DFT results

r2SCAN+rVV10 gives a two-dimensional crystal of Mn2Ga2Se5 [P-3m1] (number of layers: 2) (remark: not the ground state) an average nearest-neighbor distance of 2.471 angstrom, a geometric thickness (center to center of the outermost atoms) of 28.81 angstrom and an average interlayer distance d of 16.05 angstrom.
r²SCAN gives the (001) surface of rutile (TiO2) (4.4 Å thin film) an average nearest-neighbor distance of 1.869 angstrom, a slab thickness between the outermost nuclei of 2.881 angstrom and a smallest interatomic separation of 1.853 angstrom.